DFT results

With ωB97M-V/SMD//B3LYP-D4, we obtain for H3O⁺-mediated Si–O bond hydrolysis in Si(CH3)F2–OSiH3 (low-k SiCOH cluster model) in aqueous solution (explicit solvation by 3 further H2O, 1 mol dm⁻³ etchant, by an associative mechanism) (remark: this method missed its lab check; probably too high, as the hydronium must stay beside the bond) a contribution of the gas-phase electronic energy to Δ‡G at T = 25 °C of 64.9 kJ/mol, a continuum solvation term of the activation Gibbs energy ΔG‡ at 25 °C of -33.2 kJ/mol, a zero-point energy contribution to the Gibbs free energy of activation at 25 °C of 5.1 kJ/mol, a thermal enthalpy contribution to ΔG‡ at 25 °C of -5.5 kJ/mol and an entropic barrier −TΔS‡ at 25 °C of 66.0 kJ/mol.

Calculations on the aqueous oxidation of the Si-H bond of Si-H on the dimer of a nine-atom cage cut from Si(100) and capped with H (a cluster model of silicon) by H2O2 with HCl (one-step oxidation mechanism, with 3 additional explicit waters, etchant as a preformed complex at 1 M) with ωB97M-V/SMD//B3LYP-D4 (remark: this method missed its lab check; probably too high, as this functional overestimates saddles with a long O-O bond) yield a contribution of the gas-phase electronic energy to Δ‡G at T = 25 °C of 53.8 kJ/mol, a continuum solvation term of the activation Gibbs energy ΔG‡ at 25 °C of 37.6 kJ/mol, a zero-point energy contribution to the Gibbs free energy of activation at 25 °C of -8.5 kJ/mol, a thermal enthalpy contribution to ΔG‡ at 25 °C of 4.1 kJ/mol and an entropic barrier −TΔS‡ at 25 °C of 47.5 kJ/mol.

Calculations on the splitting of the silicon model compound Si(SiH3)3-SiH3 at the Si-Si bond by the OH⁻ anion in water (explicit solvation by 3 further H2O, 1 mol dm⁻³ etchant, by an associative mechanism) with ωB97M-V/SMD//B3LYP-D4 (remark: this method missed its lab check) yield a contribution of the gas-phase electronic energy to Δ‡G at T = 25 °C of -65.7 kJ/mol, a continuum solvation term of the activation Gibbs energy ΔG‡ at 25 °C of 72.0 kJ/mol, a zero-point energy contribution to the Gibbs free energy of activation at 25 °C of -2.2 kJ/mol, a thermal enthalpy contribution to ΔG‡ at 25 °C of -0.5 kJ/mol and an entropic barrier −TΔS‡ at 25 °C of 54.2 kJ/mol.

Calculations on the aqueous cleavage of the Si-O bond of SiF2-O in the ring SiF2O(SiH2O) (a cluster model of strained SiO2) by water (helped by H3PO4) (3 further explicit waters, etchant at 1 mol/L, associative path) with ωB97M-V/SMD//B3LYP-D4 (remark: this method missed its lab check; rough, as its top isn't a saddle) yield a contribution of the gas-phase electronic energy to Δ‡G at T = 25 °C of -73.9 kJ/mol, a continuum solvation term of the activation Gibbs energy ΔG‡ at 25 °C of 48.5 kJ/mol, a zero-point energy contribution to the Gibbs free energy of activation at 25 °C of 4.8 kJ/mol, a thermal enthalpy contribution to ΔG‡ at 25 °C of 3.0 kJ/mol and an entropic barrier −TΔS‡ at 25 °C of 47.4 kJ/mol.

With ωB97M-V/SMD//B3LYP-D4, we obtain for the In(OH)2(H2O)-OSn(OH)3 cluster (model of an In-, Ga-, Zn- or Sn-based oxide such as IGZO or ITO) undergoing In-O bond cleavage by HF in aqueous solution (1 M etchant, 3 more waters treated explicitly, bond from the metal to the incoming group forms first) (remark: this method missed its lab check; the metal has fewer neighbors than in many solids, so may react far more easily than its film; the metal may hold too few waters; ωB97M-V's barriers on metals are below measured ones; forms with a further bridge, which can be much lower, were left out) a contribution of the gas-phase electronic energy to Δ‡G at T = 25 °C of -16.5 kJ/mol, a continuum solvation term of the activation Gibbs energy ΔG‡ at 25 °C of 60.2 kJ/mol, a zero-point energy contribution to the Gibbs free energy of activation at 25 °C of 0.2 kJ/mol, a thermal enthalpy contribution to ΔG‡ at 25 °C of -3.8 kJ/mol and an entropic barrier −TΔS‡ at 25 °C of 7.2 kJ/mol.

Calculations on the aqueous reaction Si(NH2)F2-N(SiH3)2 + HF + HCl (Si–N cleavage, silicon nitride cluster model) (3 extra explicit H2O, [preassociated etchant] = 1 M, associative mechanism) with ωB97M-V/SMD//B3LYP-D4 (remark: this method missed its lab check; a structure keeps a stray imaginary mode; probably overstates the barrier, as another protonated group would leave first; ωB97M-V's Si-N barriers are far below those from measured etch rates) yield a contribution of the gas-phase electronic energy to Δ‡G at T = 25 °C of 78.7 kJ/mol, a continuum solvation term of the activation Gibbs energy ΔG‡ at 25 °C of -33.2 kJ/mol, a zero-point energy contribution to the Gibbs free energy of activation at 25 °C of -7.2 kJ/mol, a thermal enthalpy contribution to ΔG‡ at 25 °C of 0.5 kJ/mol and an entropic barrier −TΔS‡ at 25 °C of -4.3 kJ/mol.

Calculations on aqueous-phase scission of the silicon–oxygen bond in Si(OSiH3)(OH)2-OSiH3 (a molecular model for SiO2) by H3PO4 (1 extra explicit H2O, etchant concentration 1 mol/L, stepwise via adduct) with ωB97M-V/SMD//B3LYP-D4 (remark: this method missed its lab check) yield a contribution of the gas-phase electronic energy to Δ‡G at T = 25 °C of -35.2 kJ/mol, a continuum solvation term of the activation Gibbs energy ΔG‡ at 25 °C of 44.8 kJ/mol, a zero-point energy contribution to the Gibbs free energy of activation at 25 °C of 7.5 kJ/mol, a thermal enthalpy contribution to ΔG‡ at 25 °C of -7.5 kJ/mol and an entropic barrier −TΔS‡ at 25 °C of 72.5 kJ/mol.

With ωB97M-V/SMD//B3LYP-D4, we obtain for the aqueous cleavage of the Si-H bond of SiH2(NH2)-H (a cluster model of hydrogen-rich nitride or polysilazane) by HF2⁻ (3 further explicit waters, etchant at 1 mol/L, associative path) (remark: this method missed its lab check; probably overstates the barrier, as another protonated group would leave first) a contribution of the gas-phase electronic energy to Δ‡G at T = 25 °C of 46.0 kJ/mol, a continuum solvation term of the activation Gibbs energy ΔG‡ at 25 °C of 21.8 kJ/mol, a zero-point energy contribution to the Gibbs free energy of activation at 25 °C of -8.5 kJ/mol, a thermal enthalpy contribution to ΔG‡ at 25 °C of -4.3 kJ/mol and an entropic barrier −TΔS‡ at 25 °C of 10.2 kJ/mol.

Calculations on the aqueous cleavage of the Si-C bond of SiF3-CH2NH2 (a cluster model of a low-k film, as made or after a plasma) by water (3 further explicit waters, in pure water, associative path) with ωB97M-V/SMD//B3LYP-D4 (remark: this method missed its lab check) yield a contribution of the gas-phase electronic energy to Δ‡G at T = 25 °C of 161.5 kJ/mol, a continuum solvation term of the activation Gibbs energy ΔG‡ at 25 °C of -20.7 kJ/mol, a zero-point energy contribution to the Gibbs free energy of activation at 25 °C of -9.8 kJ/mol, a thermal enthalpy contribution to ΔG‡ at 25 °C of -2.7 kJ/mol and an entropic barrier −TΔS‡ at 25 °C of 6.0 kJ/mol.

Calculations on the aqueous cleavage of the Si-O bond of Si(NH2)3-OSiH3 (a cluster model of silicon oxynitride) by HO2⁻ (keeping its O-O bond) (explicit solvation by 3 further H2O, 1 mol dm⁻³ etchant, by an associative mechanism) with ωB97M-V/SMD//B3LYP-D4 (remark: this method missed its lab check; probably overstates the barrier, as another protonated group would leave first) yield a contribution of the gas-phase electronic energy to Δ‡G at T = 25 °C of 49.1 kJ/mol, a continuum solvation term of the activation Gibbs energy ΔG‡ at 25 °C of 9.5 kJ/mol, a zero-point energy contribution to the Gibbs free energy of activation at 25 °C of 2.4 kJ/mol, a thermal enthalpy contribution to ΔG‡ at 25 °C of -3.4 kJ/mol and an entropic barrier −TΔS‡ at 25 °C of 9.7 kJ/mol.

Calculations on the Si(OH)3-C6H5 cluster (modelling a low-k film, as deposited or after a plasma) undergoing Si-C bond cleavage by HF in water (3 extra explicit H2O, [etchant] = 1 M, direct route, no adduct) with ωB97M-V/SMD//B3LYP-D4 (remark: this method missed its lab check) yield a contribution of the gas-phase electronic energy to Δ‡G at T = 25 °C of 94.2 kJ/mol, a continuum solvation term of the activation Gibbs energy ΔG‡ at 25 °C of -16.9 kJ/mol, a zero-point energy contribution to the Gibbs free energy of activation at 25 °C of -2.2 kJ/mol, a thermal enthalpy contribution to ΔG‡ at 25 °C of 0.5 kJ/mol and an entropic barrier −TΔS‡ at 25 °C of 50.5 kJ/mol.

Calculations on the aqueous cleavage of the Ga-O bond of Ga(OH)2(H2O)-OZn(OH)(H2O)2 (a cluster model of an oxide of In, Ga, Zn or Sn, such as IGZO or ITO) by HF with H3O⁺ (pathway with the new ligand coordinating to the metal first, 3 additional explicit waters, preformed etchant complex at 1 mol/L) with ωB97M-V/SMD//B3LYP-D4 (remark: this method missed its lab check; the metal has fewer neighbors than in many solids, so may react far more easily than its film; the metal may hold too few waters; ωB97M-V's barriers on metals are below measured ones; forms with a further bridge, which can be much lower, were left out) yield a contribution of the gas-phase electronic energy to Δ‡G at T = 25 °C of 159.6 kJ/mol, a continuum solvation term of the activation Gibbs energy ΔG‡ at 25 °C of -93.6 kJ/mol, a zero-point energy contribution to the Gibbs free energy of activation at 25 °C of -17.2 kJ/mol, a thermal enthalpy contribution to ΔG‡ at 25 °C of -4.3 kJ/mol and an entropic barrier −TΔS‡ at 25 °C of 9.2 kJ/mol.